Computed values

Task: estimate the r2SCAN meta-GGA result for PbSrHf2O6 (Amm2).
Answer: formation energy -3.19 eV/atom

Task: estimate the SevenNet-0 (machine-learned potential) result for Sn2GeSi (Pmm2, no. 25) (remark: doubtful: it relaxed to a cell whose proportions differ from the given one's by over 8%).
Answer: formation energy 0.09 eV/atom

Q: What does r2SCAN meta-GGA give for Mo2Hf2CN3 (R-3m, no. 166)?
A: The formation energy is -0.89 eV/atom.

Task: estimate the r²SCAN+D3(BJ) result for Ga3InSe4 (P3m1, no. 156) (remark: doubtful: it includes the strain energy of another functional's geometry).
Answer: formation energy -0.65 eV/atom

Task: estimate the PW91 result for W2CsS6 (Fd-3m, no. 227) (remark: doubtful: it includes the strain energy of another functional's geometry).
Answer: formation energy -0.48 eV/atom

Q: What does r²SCAN+D3(BJ)-ATM give for ScCuSbCl (R3m, no. 160) (remark: doubtful: it includes the strain energy of another functional's geometry)?
A: The formation energy is -0.78 eV/atom.

Q: What does GGA-PBEsol give for Ni3PtGe4 (Pm, no. 6)?
A: The formation energy is -0.41 eV/atom.

Task: estimate the SevenNet-l3i5 (machine-learned potential) result for Co3IrSi4 (R3, no. 146).
Answer: formation energy -0.61 eV/atom

Q: What does PBE+U give for Gd2Ru3Rh2B4 (Pbam)?
A: The formation energy is -0.40 eV/atom.

Q: What does GGA-PBEsol give for AlMnY2O6 (R-3, no. 148) (remark: doubtful: it includes the strain energy of another functional's geometry)?
A: The formation energy is -3.00 eV/atom.

Task: estimate the DFT-LDA result for ZnGeN2 (R3m, no. 160) (remark: doubtful: it includes the strain energy of another functional's geometry).
Answer: formation energy -0.31 eV/atom

Task: estimate the MACE-MPA-0 (machine-learned potential) result for B2Al3AsSb4 (Imm2, no. 44).
Answer: formation energy 0.14 eV/atom